First-principles data

formula & functional & remark & result & lab value \\
\hline
monolayer SnSe on Ag(100) & r2SCAN+rVV10 with HSE06 band edges & this method failed a lab check: a barrier's change between two contacts, against spectra & electron injection barrier 0.580 eV; hole injection barrier 0.965 eV & - \\
GaP(100) [F$\bar{4}$3m] contacted by In(110) [I4/mmm] & r2SCAN+rVV10 with HSE06 band edges & this method failed a lab check: a barrier's change between two metals on one substrate & electron injection barrier 1.50 eV; hole injection barrier 0.714 eV & In on GaP: Schottky barrier for holes 1.04 eV ((110) face, laterally homogeneous, image-force corrected, I/V) \\
Ti(0001) on BaO-ended BaZrO$_{3}$(001) & r2SCAN+rVV10 with HSE06 band edges & - & electron injection barrier 0.407 eV & - \\
YPO$_{4}$(110) [I4$_{1}$/amd] contacted by YCu$_{5}$(0001) [P6/mmm] & r2SCAN+rVV10 with HSE06 band edges & this method failed a lab check: a barrier's change between two metals on one substrate & electron injection barrier 2.76 eV; hole injection barrier 5.11 eV & - \\
Fm-3m Au(100) on Fm-3m CdO(100) & r2SCAN+rVV10 with HSE06 band edges & this method failed a lab check: a barrier's change between two metals on one substrate & electron injection barrier -0.401 eV; hole injection barrier 1.28 eV & - \\
GaSb(110) [F$\bar{4}$3m] contacted by NbP(101) [I4$_{1}$md] & r2SCAN+rVV10 with HSE06 band edges & this method failed a lab check: a barrier's change between two metals on one substrate & electron injection barrier 0.221 eV; hole injection barrier 0.394 eV & - \\
AgInS$_{2}$(101) [I$\bar{4}$2d] contacted by PtCoO$_{2}$(01$\bar{1}$2) [R$\bar{3}$m] & r2SCAN+rVV10 with HSE06 band edges & this method failed a lab check: a barrier's change between two metals on one substrate & electron injection barrier -0.218 eV; hole injection barrier 1.67 eV & - \\
Gd$_{2}$Ti$_{2}$O$_{7}$(110) [Fd$\bar{3}$m] contacted by Au(110) [Fm$\bar{3}$m] & r2SCAN+rVV10 with HSE06 band edges & this method failed a lab check: a barrier's change between two metals on one substrate; 4f levels left out & electron injection barrier 1.49 eV; hole injection barrier 3.00 eV & - \\